1. triclinic ZnSnPb₄Te₆ (P1), neutral Pb vacancy (V(Pb)) (site 3 of 4), 36-atom cell, μi = μi(pure element): PET-MAD-S 1.6 (machine-learned potential) defect formation energy 1.29 eV
2. rhombohedral ordered Hg₀.₂₅Zn₀.₇₅S₀.₇₅Se₀.₂₅ (R3m), neutral Se on the S site (Se(S)) (site 5 of 6), 48-atom cell, μi = μi(pure element): HSE defect formation energy 0.16 eV
3. rhombohedral FeCr₃Mo₂ (R-3m), neutral Cr on the Fe site (Cr(Fe)), 24-atom cell, μi = μi(pure element): GGA-PBEsol defect formation energy 0.39 eV
4. monoclinic ordered BaPt₃Sn₀.₅Ge₀.₅ (C2/m), neutral Ge on the Pt site (Ge(Pt)) (site 2 of 2), 30-atom cell, μi = μi(pure element): GGA-PBEsol defect formation energy 0.57 eV
5. Ga2AlN2P (P3m1), neutral Ga vacancy (next to 1 N), 24-atom cell, from the pure elements: GGA-PBEsol defect formation energy 0.70 eV
6. monoclinic CuAu₃Mg (C2/c), neutral Mg vacancy (V(Mg)), 30-atom cell, μi = μi(pure element): r2SCAN+SOC (remark: doubtful: it includes the strain energy of another functional's geometry) defect formation energy 1.91 eV
7. triclinic ordered Mg₀.₅Cd₀.₁₂₅Zn₀.₃₇₅O (P1), neutral Mg vacancy (V(Mg)) (site 1 of 4), 32-atom cell, μi = μi(pure element): GGA-PBEsol defect formation energy 8.18 eV
8. monoclinic Ge₂SiC (Pm), neutral C vacancy (V(C)) (site 1 of 3), 24-atom cell, μi = μi(pure element): HSE (remark: doubtful: it includes the strain energy of another functional's geometry) defect formation energy 0.33 eV
9. orthorhombic Al₃Zr₂Hf₂ (Cmmm), neutral Al vacancy (V(Al)), 28-atom cell, μi = μi(pure element): PET-OMAD-S (machine-learned potential) defect formation energy 2.65 eV
10. orthorhombic ordered Ge₀.₅Si₄.₅C (Pmm2), neutral Si vacancy (V(Si)) (site 6 of 9), 48-atom cell, μi = μi(pure element): OFR2 (remark: doubtful: it includes the strain energy of another functional's geometry) defect formation energy 2.07 eV
11. tetragonal Y₄SiSe₃ (I4/mmm), neutral Si vacancy (V(Si)), 32-atom cell, μi = μi(pure element): OFR2 (remark: doubtful: it includes the strain energy of another functional's geometry) defect formation energy 2.84 eV
12. rhombohedral Zn₄CdMg₂O₇ (R3m), neutral O vacancy (V(O)) (site 2 of 7), 42-atom cell, μi = μi(pure element): HSE defect formation energy 4.08 eV